Computed values

We ran HSE06-D3(BJ)//r2SCAN+rVV10 on the reaction Mn(C2H5)* + Cl* + C2H6(g) → Mn(C2H5)2* + HCl(g) at a top Mn atom (originally bonded to 5 Cl) on MnCl2(10-14) (1.58 nm² cell) (remark: not checked against measurements; a state may be metastable) and found that its reaction energy of the ligand's uptake is 2.70 eV.
We ran RPBE//r2SCAN+rVV10 on the reaction Ga* + Hacnac(g) → Ga(acnac)* + H* (on O) (acnac = 4-iminopent-2-en-2-olate) at a top Ga atom (originally bonded to 3 O) on clean β-Ga2O3(010) surface (1.37 nm² cell) (remark: not checked against measurements; the surface is metastable, as it has a lower form) and found that its reaction energy of the ligand's uptake is -2.35 eV.
When the reaction Hf(hfac)* + F* + Hhfac(g) → Hf(hfac)2* + HF(g) at a top Hf atom (originally bonded to 6 F; already out on the surface, 6.3 Å from its lattice site) on fluorinated m-HfO2(-111), F areal density 18.3 × 10¹⁴ cm⁻² (in a rebuilt form of the surface, 1.31 nm² cell) is calculated with ωB97M-V//r2SCAN+rVV10 (remark: not checked against measurements; crowded by its periodic images; the surface has many rebuilt forms, and lower ones may exist; the surface is metastable, as it has a lower form), the reaction energy of the ligand's uptake is -1.08 eV.
When the reaction Co* + F* + Hacac(g) → Co(acac)* + HF(g) at a top Co atom (originally bonded to 5 F) on CoF2 (110) surface (1.25 nm² cell) is calculated with r2SCAN+rVV10 (remark: not checked against measurements), the reaction energy of the ligand's uptake is -0.66 eV.
We ran r2SCAN+rVV10 on the reaction Y(OCH3)* + F* + Si(CH3)3(OCH3)(g) → Y(OCH3)2* + SiF(CH3)3(g) at a top Y atom (originally bonded to 3 O and 3 F) on fluorinated (111) surface of cubic bixbyite Y2O3, 3.1 F atoms/nm² (1.94 nm² cell) (remark: not checked against measurements) and found that its reaction energy of the ligand's uptake is 0.02 eV.
When the reaction Sc(py)* + pyridine(g) → Sc(py)2* (py = pyridine) at a top Sc atom (originally bonded to 6 F) on ScF3(100) at its sixfold site (1.62 nm² cell) is calculated with RPBE//r2SCAN+rVV10 (remark: not checked against measurements; a state may be metastable), the reaction energy of the ligand's uptake is 0.11 eV.
When the reaction Zn* + F* + CH3OH(g) → Zn(OCH3)* + HF(g) at the added Zn atom (originally bonded to 5 F) on ZnF2 (110) with one ZnF2 unit added (1.65 nm² cell) is calculated with ωB97M-V//r2SCAN+rVV10 (remark: not checked against measurements), the reaction energy of the ligand's uptake is 0.08 eV.
When the reaction Zr(OCH3)3* + F* + Si(CH3)3(OCH3)(g) → Zr(OCH3)4* + SiF(CH3)3(g) at a top Zr atom (originally bonded to 6 F) on β-ZrF4(-111) surface (1.80 nm² cell) is calculated with ωB97M-V//r2SCAN+rVV10 (remark: not checked against measurements; a state may be metastable), the reaction energy of the ligand's uptake is -0.08 eV.